Simulation summary

an extra Rb atom in organosilicate glass (SiCOH) with two methyl groups to three Si, charge +1, mean over cells; r²SCAN (remark: the glass is a bond-switching model); Bader charge on the rubidium (Rb) atom at the migration transition state: 0.92 e; total magnetic moment at the transition state of migration: 0 μ_B; nearest-neighbor distance of Rb at the transition state of migration: 2.73 Å; deformation energy of the glass at the diffusion transition state: 0.49 eV